## gas-phase reaction e + NbCl5(C2H4) → NbCl4(C2H4) + Cl⁺ + 2e
B2GP-PLYP-D3(BJ)//ωB97X-D3(BJ) results
remark: not checked against measurements
0 K thermochemical threshold energy: 15.86 eV

## gas-phase dissociative electron attachment e⁻ + ZrCl3(hmds) → ZrCl3⁻ + hmds, hmds: bis(trimethylsilyl)amido
PBE0-D3(BJ)//ωB97X-D3(BJ) results
remark: not checked against measurements; a ground state's spin is unsure
0 K thermochemical threshold energy: 3.29 eV

## the gas-phase dissociative electron attachment e⁻ + Nb(SiMe3)Cl4 → NbCl4 + SiMe3⁻
ωB97M-V//ωB97X-D3(BJ) results
remark: not checked against measurements
0 K thermochemical threshold energy: 0.70 eV

## gas-phase dissociative electron attachment e⁻ + TiCl3(OEt) → TiCl3⁻ + OEt
CCSD(T)//ωB97X-D3(BJ) results
remark: not checked against measurements; a large triples correction; a structure keeps a stray imaginary mode
0 K thermochemical threshold energy: 2.40 eV

## gas-phase dissociative ionization e⁻ + SeH(NHtBu) → SeH + NHtBu⁺ (rearranged) + 2 e⁻
CCSD(T)//ωB97X-D3(BJ) results
remark: not checked against measurements
0 K thermochemical threshold energy: 7.29 eV

## gas-phase ion-pair formation e⁻ + HfCl2(NEtMe) → HfCl(NEtMe)⁺ (rearranged) + Cl⁻ + e⁻
CCSD(T)//ωB97X-D3(BJ) results
remark: not checked against measurements
0 K thermochemical threshold energy: 7.85 eV

## gas-phase dissociative electron attachment e⁻ + Zr(SiH3)(NMe2)3 → Zr(SiH3)(NMe2)2 + NMe2⁻
B2GP-PLYP-D3(BJ)//ωB97X-D3(BJ) results
remark: not checked against measurements
0 K thermochemical threshold energy: 3.70 eV

## gas-phase dissociative electron attachment e⁻ + TeH(hmds) → TeH + hmds⁻, hmds: bis(trimethylsilyl)amido
B2GP-PLYP-D3(BJ)//ωB97X-D3(BJ) results
remark: not checked against measurements
0 K thermochemical threshold energy: -0.22 eV

## gas-phase dissociative electron attachment e⁻ + MnCp(C2Me2)(CO) → Mn(C2Me2)(CO)⁻ + Cp, C2Me2: 2-butyne
r²SCAN-D4//ωB97X-D3(BJ) results
remark: not checked against measurements; a ground state's spin is unsure
0 K thermochemical threshold energy: 2.34 eV

## gas-phase dissociative electron attachment e⁻ + Zr(NCO)(NMe2)3 → Zr(NCO)(NMe2)2⁻ + NMe2
PBE0-D3(BJ)//ωB97X-D3(BJ) results
remark: not checked against measurements
0 K thermochemical threshold energy: 3.35 eV

## gas-phase dissociative electron attachment e⁻ + PdF(acac) → Pd(acac) + F⁻, acac: acetylacetonato
PBE0-D3(BJ)//ωB97X-D3(BJ) results
remark: not checked against measurements
0 K thermochemical threshold energy: 0.24 eV

## gas-phase ion-pair formation e⁻ + Ni(MeCp)F → Ni(MeCp)⁺ + F⁻ + e⁻
CCSD(T)//ωB97X-D3(BJ) results
remark: not checked against measurements; a ground state's spin is unsure
0 K thermochemical threshold energy: 8.68 eV

## gas-phase ion-pair formation e⁻ + NiH(dmamp) → Ni(dmamp)⁺ + H⁻ + e⁻, dmamp: 1-dimethylamino-2-methyl-2-propoxo
B2GP-PLYP-D3(BJ)//ωB97X-D3(BJ) results
remark: not checked against measurements
0 K thermochemical threshold energy: 8.61 eV

## gas-phase dissociative ionization e⁻ + Ta(vinyl)F4 → Ta(vinyl)F3⁺ + F + 2 e⁻
CCSD(T)//ωB97X-D3(BJ) results
remark: not checked against measurements
0 K thermochemical threshold energy: 13.04 eV

## gas-phase dissociative ionization e⁻ + Co(acac)(CO) → Co(acac)⁺ + CO + 2 e⁻, acac: acetylacetonato
PBE0-D3(BJ)//ωB97X-D3(BJ) results
remark: not checked against measurements
0 K thermochemical threshold energy: 8.40 eV

## gas-phase dissociative ionization e⁻ + W(O)Et4 → W(O)Et3⁺ + C2H5 + 2 e⁻
PBE0-D3(BJ)//ωB97X-D3(BJ) results
remark: not checked against measurements
0 K thermochemical threshold energy: 7.85 eV

## gas-phase dissociative ionization e⁻ + Hf(GeH3)(NMe2)3 → Hf(GeH3)(NMe2)2 + NMe2⁺ (rearranged) + 2 e⁻
PBE0-D3(BJ)//ωB97X-D3(BJ) results
remark: not checked against measurements
0 K thermochemical threshold energy: 10.12 eV

## gas-phase dissociative electron attachment e⁻ + Pt(vtms)(CO)2 → Pt(vtms)(CO)⁻ + CO, vtms: vinyltrimethylsilane
ωB97M-V//ωB97X-D3(BJ) results
remark: not checked against measurements
0 K thermochemical threshold energy: 0.42 eV

## gas-phase dissociative ionization e⁻ + V(NMe2)2 → V(NMe2) + NMe2⁺ (rearranged) + 2 e⁻
ωB97M-V//ωB97X-D3(BJ) results
remark: not checked against measurements
0 K thermochemical threshold energy: 8.92 eV

## the gas-phase dissociative electron attachment e⁻ + Hf(NHMe)(NMe2)3 → Hf(NMe2)3 + NHMe⁻
PBE0-D3(BJ)//ωB97X-D3(BJ) results
remark: not checked against measurements
0 K thermochemical threshold energy: 3.88 eV

## the gas-phase ion-pair formation e⁻ + Ni(CO)2(NCMe) → Ni(CO)2⁻ + MeCN⁺ + e⁻, NCMe: acetonitrile
B2GP-PLYP-D3(BJ)//ωB97X-D3(BJ) results
remark: not checked against measurements; the double hybrid and the other functionals disagree; spin-contaminated
0 K thermochemical threshold energy: 14.50 eV

## the gas-phase dissociative ionization e⁻ + TeH(NEt2) → Te(NEt2) + H⁺ + 2 e⁻
ωB97M-V//ωB97X-D3(BJ) results
remark: not checked against measurements
0 K thermochemical threshold energy: 15.94 eV

## the gas-phase dissociative ionization e⁻ + SiCl3(NEt2) → SiCl2(NEt2)⁺ + Cl + 2 e⁻
CCSD(T)//ωB97X-D3(BJ) results
remark: not checked against measurements
0 K thermochemical threshold energy: 11.22 eV

## the gas-phase dissociative electron attachment e⁻ + SnMe3(OSiH3) → SnMe3⁻ + SiH3O
CCSD(T)//ωB97X-D3(BJ) results
remark: not checked against measurements
0 K thermochemical threshold energy: 2.89 eV

## EI fragmentation Mn(SiH3)(CO)5 + e⁻ → [SiH3]⁺ + Mn(CO)5 + 2e⁻ (gas phase)
r²SCAN-D4//ωB97X-D3(BJ) results
remark: not checked against measurements
0 K thermochemical threshold energy: 10.82 eV

## gas-phase dissociative ionization e⁻ + ScEt2(OH) → ScEt2⁺ (rearranged) + OH + 2 e⁻
PBE0-D3(BJ)//ωB97X-D3(BJ) results
remark: not checked against measurements
0 K thermochemical threshold energy: 10.76 eV

## gas-phase dissociative electron attachment e⁻ + InCpCl2 → InCpCl⁻ + Cl
CCSD(T)//ωB97X-D3(BJ) results
remark: not checked against measurements
0 K thermochemical threshold energy: 0.54 eV

## the gas-phase dissociative ionization e⁻ + Pt(OH)(hfac) → Pt(OH) + hfac⁺ (rearranged) + 2 e⁻, hfac: hexafluoroacetylacetonato
PBE0-D3(BJ)//ωB97X-D3(BJ) results
remark: not checked against measurements
0 K thermochemical threshold energy: 13.64 eV

## gas-phase ion-pair formation e⁻ + HfF(NMe2) → HfF⁻ + NMe2⁺ (rearranged) + e⁻
B2GP-PLYP-D3(BJ)//ωB97X-D3(BJ) results
remark: not checked against measurements
0 K thermochemical threshold energy: 9.72 eV

## gas-phase dissociative electron attachment e⁻ + NiF(iPr-amd) → Ni(iPr-amd)⁻ (rearranged) + F, iPr-amd: N,N'-diisopropylacetamidinato
r²SCAN-D4//ωB97X-D3(BJ) results
remark: not checked against measurements; lacks the spin-orbit correction
0 K thermochemical threshold energy: 4.76 eV

## gas-phase dissociative electron attachment e⁻ + BPhCl2 → BPhCl + Cl⁻
PBE0-D3(BJ)//ωB97X-D3(BJ) results
remark: not checked against measurements
0 K thermochemical threshold energy: 1.65 eV

## gas-phase dissociative ionization e⁻ + VH(NHMe)3 → V(NHMe)3 + H⁺ + 2 e⁻
CCSD(T)//ωB97X-D3(BJ) results
remark: not checked against measurements; some of this molecule's thresholds have a large triples correction
0 K thermochemical threshold energy: 16.19 eV